Calculated properties

Crystal; Space group; Case; Functional; Remark; Result
1T-PdSe₂; -; -; PBEsol; -; "589 nm reflectivity 74.59 %; real part of the complex refractive index at 589 nm 2.220; absorption index k at 589 nm 4.957; real part of the complex refractive index at 193 nm 1.614; absorption index k at 193 nm 1.065"
As1 In4 N2 Sb1; P4̄m2; -; r2SCAN; doubtful; "589 nm reflectivity 26.04 %; real part of the complex refractive index at 589 nm 2.817"
CrB-type NbB; Cmcm; under biaxial strain of +2.25% in the (001) plane; OFR2; -; "589 nm reflectivity 51.36 %; real part of the complex refractive index at 589 nm 3.213; absorption index k at 589 nm 2.945; real part of the complex refractive index at 193 nm 1.867; absorption index k at 193 nm 2.366"
As2 Ga1 In1; Cmmm; -; r2SCAN; -; "589 nm reflectivity 68.27 %; real part of the complex refractive index at 589 nm 3.179; absorption index k at 589 nm 4.755; real part of the complex refractive index at 193 nm 0.604; absorption index k at 193 nm 2.286"
Al7 In1 P8; P3̄m1; -; MS-PBEl; -; "589 nm reflectivity 48.66 %; real part of the complex refractive index at 589 nm 5.115; absorption index k at 589 nm 1.567; real part of the complex refractive index at 193 nm 1.206; absorption index k at 193 nm 3.108"
Ca2 H2 O3; P3̄m1; under uniaxial strain of -1.6% in the [112̄0] direction; HSE06+BSE; -; "589 nm reflectivity 8.763 %; real part of the complex refractive index at 589 nm 1.841"
Ba2 O1 Sn2 Y2; I4/mmm; -; PBEsol; -; "589 nm reflectivity 46.15 %; real part of the complex refractive index at 589 nm 2.723; absorption index k at 589 nm 2.523; real part of the complex refractive index at 193 nm 0.944; absorption index k at 193 nm 1.870"
Cd1 Ga1 Sc1; P6̄m2; -; OFR2; -; "589 nm reflectivity 50.40 %; real part of the complex refractive index at 589 nm 3.208; absorption index k at 589 nm 2.857; real part of the complex refractive index at 193 nm 0.708; absorption index k at 193 nm 2.121"